{"compound": "Ca1 La2 Te3", "space_group": "P-3m1", "method": "r²SCAN", "DOS near E_F (about ±0.2 eV) [states/eV per atom]": 0.453}
{"compound": "Al1 Cu1 Ni1 Zn1", "space_group": "P4mm", "system": "in the PdCuZnAl lattice", "method": "r²SCAN", "DOS near E_F (about ±0.2 eV) [states/eV per atom]": 0.350, "mean Fermi velocity ⟨v_F⟩ [10⁵ m/s]": 8.131, "polarization-averaged intraband plasma energy [eV]": 7.302, "ab-plane unscreened plasma frequency [eV]": 7.339, "intraband plasma frequency ω_p (E ∥ c) [eV]": 7.228, "orientation-averaged ρλ product [10⁻¹⁶ Ω m²]": 8.360}
{"compound": "Ni3Sn", "space_group": "I4/mmm", "method": "HSE06", "DOS near E_F (about ±0.2 eV) [states/eV per atom]": 0.359, "mean Fermi velocity ⟨v_F⟩ [10⁵ m/s]": 6.971}
{"compound": "C2 In2 Ta1 V3", "space_group": "P3m1", "method": "GGA-PBEsol", "DOS near E_F (about ±0.2 eV) [states/eV per atom]": 0.626, "polycrystalline shear modulus in the Voigt-Reuss-Hill approximation [GPa]": 111.7, "VRH Young's modulus [GPa]": 275.8, "elastic constant C11 [GPa]": 323.1, "elastic constant C12 [GPa]": 83.61, "elastic constant C13 [GPa]": 113.9}
{"compound": "La1 Ni1 Pt1 Sn1", "space_group": "R3m", "method": "r2SCAN+rVV10", "DOS near E_F (about ±0.2 eV) [states/eV per atom]": 0.559, "mean Fermi velocity ⟨v_F⟩ [10⁵ m/s]": 4.992}
{"compound": "C1 Hf2 Se1", "space_group": "P6_3/mmc", "method": "HSE06", "DOS near E_F (about ±0.2 eV) [states/eV per atom]": 0.158}
{"compound": "Mo2 N1", "space_group": "P-31m", "system": "in the V2N lattice", "method": "LDA", "DOS near E_F (about ±0.2 eV) [states/eV per atom]": 0.578}
{"compound": "In1 O2 V1", "space_group": "R-3m", "method": "PBEsol+SOC", "DOS near E_F (about ±0.2 eV) [states/eV per atom]": 0.835, "highest spin moment of any atom [μ_B]": 1.610, "magnitude of the largest atomic orbital magnetic moment [μ_B]": 0.058}
{"compound": "In1 Ir1 Mn2", "space_group": "F-43m", "method": "AM05", "remark": "not the ground state", "DOS near E_F (about ±0.2 eV) [states/eV per atom]": 1.009, "mean Fermi velocity ⟨v_F⟩ [10⁵ m/s]": 2.178, "spin polarisation in the vicinity of the Fermi level [%]": -53.36, "highest spin moment of any atom [μ_B]": 3.471}
{"compound": "Ge1 Lu1 S1", "space_group": "P4/nmm", "method": "HSE06", "DOS near E_F (about ±0.2 eV) [states/eV per atom]": 0.246}
{"compound": "Y2ZnAl3", "space_group": "P3m1", "system": "on the lattice of Y2ZnGa3", "method": "optB88-vdW", "DOS near E_F (about ±0.2 eV) [states/eV per atom]": 0.513}
{"compound": "Al1 Au6 Mg1", "space_group": "Fm-3m", "method": "mBEEF", "DOS near E_F (about ±0.2 eV) [states/eV per atom]": 0.285}
{"compound": "K1 Se2 Sm1", "space_group": "R-3m", "system": "under 1 GPa pressure", "method": "PBEsol+U", "DOS near E_F (about ±0.2 eV) [states/eV per atom]": 1.172, "mean Fermi velocity ⟨v_F⟩ [10⁵ m/s]": 1.393, "spin polarisation in the vicinity of the Fermi level [%]": 68.64, "highest spin moment of any atom [μ_B]": 5.320}
{"compound": "GeTe", "space_group": "R-3m", "method": "MVS", "DOS near E_F (about ±0.2 eV) [states/eV per atom]": 0.051}
{"compound": "Ag1 In1 Zr2", "space_group": "Cmmm", "method": "AM05", "DOS near E_F (about ±0.2 eV) [states/eV per atom]": 0.892, "mean Fermi velocity ⟨v_F⟩ [10⁵ m/s]": 4.398}
{"compound": "Se1 Ti2", "space_group": "P6_3/mmc", "system": "biaxially strained by -1.2% in the (0001) plane", "method": "GGA-PBEsol", "DOS near E_F (about ±0.2 eV) [states/eV per atom]": 0.558, "E_strain [meV/atom]": 3.051, "avg. in-plane stress (+ = tension) [GPa]": -2.504}